Simulation summary

formula  symmetry  system  method  remark  result
Cd6GeTe8  F-43m  -  r2SCAN+rVV10  -  net magnetic moment 0.00 μB per atom
WZnNa4N4  I222  -  the study of doping limits (r2SCAN, against HSE06's band edges)  -  p-type doping limit above the valence-band top 0.82 eV; n-type doping limit below the conduction-band bottom 0.46 eV; lower doping limit 0.46 eV
ordered Cs0.5Na0.5BaHgSeSF(0 4 1) slab  C2/m  -  r2SCAN+rVV10  perhaps lowered by a distortion  surface energy 0.43 J/m²
ordered W0.875Mo0.125  Im-3m  -  r2SCAN  -  shear modulus 154 GPa; Young's modulus 397 GPa
TlCd3TiTa3O14  R-3m  -  r2SCAN  -  electronic permittivity by r2SCAN 5.53
InNiLa(10-10) slab  P-62m  spin polarisation off  r2SCAN  -  surface energy 1.15 J/m²
Ba3Ge2S2  P2/c  -  r2SCAN  -  shear modulus 17 GPa; Young's modulus 43 GPa
Ta6V13WS38  P-3  -  r2SCAN  -  formation energy -1.10 eV per atom